First-principles data

Within DFT-LDA, a neutral Sb vacancy in CsLi2Sb (Pmmn) (32-atom cell) (remark: doubtful) is found to have a net spin moment of the cell of 0.497 μB and a largest spin moment on one atom of 0.005 μB.
A Re atom occupying a Sr lattice site (17-fold site) in beta-strontium orthosilicate (on 1 of 16 sublattice sites) was studied in AM05, where its net spin moment of the cell equals 3.001 μB and its largest spin moment on one atom equals 2.440 μB.
Within DFT (PBEsol), a Ga atom occupying a Ta lattice site in B-tantalum pentoxide (25% Ga doping) is found to have a net spin moment of the cell of 2 μB and a largest spin moment on one atom of 0.750 μB.
An Al atom occupying a Sn lattice site in Cd3ZnSn2O8 (Imm2) (on 1 of 4 sublattice sites) was studied in WC (remark: doubtful: the run may have ended in a false, metastable or unconverged electronic or spin state), where its net spin moment of the cell equals 0.002 μB and its largest spin moment on one atom equals 0.001 μB.
Within HSE06 hybrid DFT, Sb substituting for Cd (site 2 of 2) in Cd2HgZn3Se6 (P3m1) (12.5% Sb) (remark: doubtful) is found to have a net spin moment of the cell of 0.500 μB and a largest spin moment on one atom of 0.217 μB.
A neutral vacant Sb site (site 1 of 2) in ScBiSb2Te6 (Cm) (supercell of 30 atoms) was studied in HLE17 (remark: doubtful: the moment doesn't fit the electron count, so bands are partly filled on this k-mesh), where its net spin moment of the cell equals 1.429 μB and its largest spin moment on one atom equals 0.175 μB.
Within r²SCANh, a Tl atom occupying a Cd lattice site in CdAl2SnO6 (R3) (on 1 of 7 sublattice sites) (remark: doubtful) is found to have a net spin moment of the cell of 1 μB.
Ge substituting for Cu (site 2 of 2) in BaCu3O4 (Cmmm) (1 in 12) was studied in r2SCAN meta-GGA (remark: doubtful: the moment doesn't fit the electron count, so bands are partly filled on this k-mesh), where its net spin moment of the cell equals 4.08 μB and its largest spin moment on one atom equals 0.580 μB.
Within r2SCAN meta-GGA, a neutral interstitial O atom in FePd8 (I4/mmm) (supercell of 27 atoms) (remark: doubtful) is found to have a net spin moment of the cell of 18.54 μB.
F substituting for O (site 1 of 3) in IrS2O8 (C2/m) (1 in 24) was studied in AK13, where its net spin moment of the cell equals 2 μB and its largest spin moment on one atom equals 0.559 μB.
Within MS0, the neutral N self-interstitial in BaLaNO (Pmc2_1) (supercell of 32 atoms) is found to have a net spin moment of the cell of 1 μB and a largest spin moment on one atom of 0.250 μB.
Ru substituting for Rh in RhBO3 (R-3c) (1 in 8) was studied in DFT (PBEsol), where its net spin moment of the cell equals 1 μB and its largest spin moment on one atom equals 0.545 μB.
Neutral antisite Tl on the S sublattice in RbTlS (C2/m) (supercell of 36 atoms) was studied in vdW-DF-cx, where its net spin moment of the cell equals 1.002 μB and its largest spin moment on one atom equals 0.291 μB.
Within mBJ, a neutral V vacancy in NbVO5 (P4/nmm) (28-atom cell) is found to have a net spin moment of the cell of 5 μB and a largest spin moment on one atom of 1.066 μB.
A Fe atom occupying a Ti lattice site in 1T-titanium disulfide (P-3m1) (on 1 of 9 sublattice sites) was studied in optB88-vdW (remark: doubtful: the moment doesn't fit the electron count, so bands are partly filled on this k-mesh), where its net spin moment of the cell equals 1.803 μB and its largest spin moment on one atom equals 1.803 μB.
Within r2SCAN meta-GGA, a Sb atom occupying a Mg lattice site in MgZn2S2Se (Imm2) (on 1 of 9 sublattice sites) is found to have a net spin moment of the cell of 1 μB and a largest spin moment on one atom of 0.280 μB.